Computed values

When LaSe2Br2 (P-1) is calculated with r2SCAN+rVV10 shifted to the HSE06 gap, the calculated excess of the optical onset over the energy gap is 0.40 eV, the optical absorption edge at 10 μm⁻¹ (direct transitions only) is 2.31 eV, the direct absorption coefficient at 589 nm is 0.21 per μm and the limiting efficiency of a 0.5-micrometre-thick solar cell based on the direct absorption spectrum is 16.5 %.
When monoclinic Tl2InAlSe4 (C2, No. 5) is calculated with r2SCAN+rVV10 shifted to the HSE06 gap, the calculated excess of the optical onset over the energy gap is 0.33 eV, the optical absorption edge at 10 μm⁻¹ (direct transitions only) is 2.86 eV, the direct absorption coefficient at 589 nm is 0.00 per μm and the limiting efficiency of a 0.5-micrometre-thick solar cell based on the direct absorption spectrum is 7.2 %.
We ran r2SCAN shifted to the HSE06 gap on monoclinic Na2BiSbO4 (C2, No. 5) and found that its calculated excess of the optical onset over the energy gap is 0.28 eV, its optical absorption edge at 10 μm⁻¹ (direct transitions only) is 3.76 eV, its direct absorption coefficient at 589 nm is 0.46 per μm and its limiting efficiency of a 0.5-micrometre-thick solar cell based on the direct absorption spectrum is 15.0 %.
When tetragonal CuAlSnSe4 (I-4, No. 82) is calculated with r2SCAN+rVV10 shifted to the HSE06 gap, the calculated excess of the optical onset over the energy gap is 0.08 eV, the optical absorption edge at 10 μm⁻¹ (direct transitions only) is 2.23 eV, the direct absorption coefficient at 589 nm is 6.7 per μm and the limiting efficiency of a 0.5-micrometre-thick solar cell based on the direct absorption spectrum is 28.0 %.
When monoclinic ZnFeGe2O6 (P21/c, No. 14) is calculated with r2SCAN+U shifted to the HSE06 gap, the calculated excess of the optical onset over the energy gap is 2.15 eV, the optical absorption edge at 10 μm⁻¹ (direct transitions only) is 4.85 eV, the direct absorption coefficient at 589 nm is 0.041 per μm and the limiting efficiency of a 0.5-micrometre-thick solar cell based on the direct absorption spectrum is 1.9 %.
When orthorhombic Sr2BiF (Cmce, No. 64) is calculated with r2SCAN+rVV10 shifted to the HSE06 gap, the calculated excess of the optical onset over the energy gap is 0.55 eV, the optical absorption edge at 10 μm⁻¹ (direct transitions only) is 1.88 eV, the direct absorption coefficient at 589 nm is 16 per μm and the limiting efficiency of a 0.5-micrometre-thick solar cell based on the direct absorption spectrum is 16.2 %.
When tetragonal InVI2F (P4/mmm, No. 123) is calculated with r2SCAN+U+rVV10 shifted to the HSE06 gap, the calculated excess of the optical onset over the energy gap is 1.07 eV, the optical absorption edge at 10 μm⁻¹ (direct transitions only) is 2.85 eV, the direct absorption coefficient at 589 nm is 1.3 per μm and the limiting efficiency of a 0.5-micrometre-thick solar cell based on the direct absorption spectrum is 9.0 %.
We ran r2SCAN shifted to the HSE06 gap on tetragonal Zr2FePtSb2 (I-42d, No. 122) and found that its calculated excess of the optical onset over the energy gap is 0.53 eV, its optical absorption edge at 10 μm⁻¹ (direct transitions only) is 2.19 eV, its direct absorption coefficient at 589 nm is 1.8 per μm and its limiting efficiency of a 0.5-micrometre-thick solar cell based on the direct absorption spectrum is 15.5 %.
We ran r2SCAN shifted to the HSE06 gap on rhombohedral ZnSe (zinc(II) selenide) (R3m, No. 160) and found that its calculated excess of the optical onset over the energy gap is 0.05 eV, its optical absorption edge at 10 μm⁻¹ (direct transitions only) is 3.87 eV, its direct absorption coefficient at 589 nm is 0.00 per μm and its limiting efficiency of a 0.5-micrometre-thick solar cell based on the direct absorption spectrum is 12.2 %.
We ran r2SCAN shifted to the HSE06 gap on trigonal AcScPuO6 (P-31c, No. 163) and found that its calculated excess of the optical onset over the energy gap is 0.14 eV, its optical absorption edge at 10 μm⁻¹ (direct transitions only) is 3.49 eV, its direct absorption coefficient at 589 nm is 0.00 per μm and its limiting efficiency of a 0.5-micrometre-thick solar cell based on the direct absorption spectrum is 4.6 %.
We ran r2SCAN+rVV10 shifted to the HSE06 gap on orthorhombic RbNb4Br11 (Pmma, No. 51) and found that its calculated excess of the optical onset over the energy gap is 0.19 eV, its optical absorption edge at 10 μm⁻¹ (direct transitions only) is 1.42 eV, its direct absorption coefficient at 589 nm is 2.7 per μm and its limiting efficiency of a 0.5-micrometre-thick solar cell based on the direct absorption spectrum is 26.5 %.
We ran r2SCAN+rVV10 shifted to the HSE06 gap on BaWS4 (P21/c) and found that its calculated excess of the optical onset over the energy gap is 0.01 eV, its optical absorption edge at 10 μm⁻¹ (direct transitions only) is 2.79 eV, its direct absorption coefficient at 589 nm is 0.00 per μm and its limiting efficiency of a 0.5-micrometre-thick solar cell based on the direct absorption spectrum is 11.0 %.
When monoclinic Ge3AsP2 (C2/m, No. 12) is calculated with r2SCAN+rVV10 shifted to the HSE06 gap, the calculated excess of the optical onset over the energy gap is 0.47 eV, the optical absorption edge at 10 μm⁻¹ (direct transitions only) is 2.40 eV, the direct absorption coefficient at 589 nm is 6.2 per μm and the limiting efficiency of a 0.5-micrometre-thick solar cell based on the direct absorption spectrum is 21.2 %.
We ran r2SCAN+U shifted to the HSE06 gap on tetragonal Ba3V2O7 (I4/mmm, No. 139) and found that its calculated excess of the optical onset over the energy gap is 1.55 eV, its optical absorption edge at 10 μm⁻¹ (direct transitions only) is 3.84 eV, its direct absorption coefficient at 589 nm is 0.00 per μm and its limiting efficiency of a 0.5-micrometre-thick solar cell based on the direct absorption spectrum is 3.0 %.
When monoclinic LaYIn2Se4 (P2/m, No. 10) is calculated with r2SCAN+rVV10 shifted to the HSE06 gap, the calculated excess of the optical onset over the energy gap is 0.93 eV, the optical absorption edge at 10 μm⁻¹ (direct transitions only) is 2.80 eV, the direct absorption coefficient at 589 nm is 1.2 per μm and the limiting efficiency of a 0.5-micrometre-thick solar cell based on the direct absorption spectrum is 11.3 %.
We ran r2SCAN+rVV10 shifted to the HSE06 gap on monoclinic Cs2NaBAs2 (C2/m, No. 12) and found that its calculated excess of the optical onset over the energy gap is 0.26 eV, its optical absorption edge at 10 μm⁻¹ (direct transitions only) is 2.59 eV, its direct absorption coefficient at 589 nm is 0.00 per μm and its limiting efficiency of a 0.5-micrometre-thick solar cell based on the direct absorption spectrum is 11.6 %.